[r²SCAN+rVV10//rev-vdW-DF2] reaction Cu(dmap)2(g) + [AlCl3]2(g) + 3 H2(g) → CuAl2(s) + Hdmap(g) + CH3N(CH3)CH2C(CH3)O(g) + 6 HCl(g), Hdmap: 1-dimethylamino-2-propanol, dmap: 1-dimethylamino-2-propoxide (remark: this method missed its lab check, putting depositions too far uphill): electronic reaction energy = 6.87 eV, reaction free energy with each gas at 1 bar (200 °C) = 4.28 eV, reaction free energy with each gas at 1 bar (300 °C) = 3.76 eV, reaction free energy with each gas at 1 bar (400 °C) = 3.24 eV